DFT results

We ran r2SCAN on a substitutional Tc impurity at the Al site in wurtzite aluminium nitride (net charge 0 e) and found that its atoms-in-molecules (AIM) charge of one aluminum atom 4.6 Å from the defect's center is 2.40 e.
When a surface Al atom (bonded to 5 O, and to N of the adsorbate; 1.8 Å below the adsorbate-free surface's top heavy atom) beside intact adsorbed SiH3(NEt2) on OH-terminated amorphous Al$_{2}$O$_{3}$ (7.2 OH nm⁻²) (surface concentration Γ = 0.90 nm⁻²) is calculated with r2SCAN on r2SCAN+rVV10 geometries (remark: one small patch, and a learned potential made the glass; the surface is metastable, as it has a lower form), the net Bader charge of the aluminum atom in the ground state is 2.51 e and the Bader charge on Al in the core-hole state, including the charge of the hole is 2.89 e.
We ran r2SCAN on r2SCAN+rVV10 geometries on a surface Al atom (bonded to 6 Ni and 3 Al, and to F of the adsorbate; 0.2 Å above the adsorbate-free surface's top heavy atom; one of 4 alike) beside intact adsorbed WF6 on bare NiAl(110) (coverage 1.08 per nm²) (remark: partly dissociated, with a bond stretched by over 18%; may be in another magnetic state; at best metastable, as a reacted form is lower) and found that its net Bader charge of the aluminum atom in the ground state is 1.83 e, its Bader charge on Al in the core-hole state, including the charge of the hole is 0.44 e and its initial-state Al 2p3/2 CLS range over like atoms (max − min) is 0.09 eV.
When a surface Al atom (bonded to 6 Ru and 3 Al, and to Cl of the adsorbate; level with the adsorbate-free surface's top heavy atom; one of 3 alike) beside reacted SiMeCl3 (split into CH3Si (on Al and Ru) and 3 × Cl (on Al and Ru)) on clean RuAl(110) (surface concentration Γ = 1.00 nm⁻²) is calculated with r2SCAN on r2SCAN+rVV10 geometries (remark: other products may be lower), the net Bader charge of the aluminum atom in the ground state is 1.88 e, the Bader charge on Al in the core-hole state, including the charge of the hole is 0.56 e and the initial-state Al 2p3/2 CLS range over like atoms (max − min) is 0.29 eV.
When Al migration by the vacancy mechanism in NiSi (Pnma) (on Si's site, paired with a vacancy of Si, axes b < a < c) is calculated with r2SCAN, the Q$_{Bader}$(Al), lowest-energy state is 1.99 e, the m_Al, lowest-energy state is 0.0 Bohr magnetons, the defect-induced volume change upon relaxation, lowest-energy state is -4.1 Å^3, the shortest Al-Ni distance in the lowest-energy state is 2.36 Å and the shortest Al-Si distance in the lowest-energy state is 2.67 Å.
We ran r2SCAN on Al on Zn's site at the prismatic stacking fault on (11-20) in hexagonal zinc monoxide (P6$_{3}$mc) (shift vector 1/2[1$\bar{1}$01], supercell charge +1) and found that its Bader charge on Al at the site closest to the fault plane is 2.56 e, its shortest interatomic distance from Al at the site adjacent to the fault plane (closest site) is 1.781 Å, its Q$_{Bader}$(Al), far from the fault is 2.56 e and its nearest-neighbor distance of Al far from the fault is 1.791 Å.
When an Al atom (in CH5AlN; bonded to N and C, and to 2 O of the surface) of the adsorbed product of the step O-AlMe2* + NH3 → O-AlMe(NH2)* + CH4 (earlier: AlMe3 monomer binds at O-H and loses Me as CH4) on α-cristobalite SiO$_{2}$ (101) with silanol number α$_{OH}$ = 4.9 nm⁻² (single silanols) (surface concentration Γ = 0.61 nm⁻²) is calculated with r2SCAN on r2SCAN+rVV10 geometries (remark: the product may have lower forms), the net Bader charge of the aluminum atom in the ground state is 2.41 e, the Bader charge on Al in the core-hole state, including the charge of the hole is 2.72 e and the adsorbate's uptake of Bader electrons in response to core ionisation (overstates the charge transfer) is 0.25.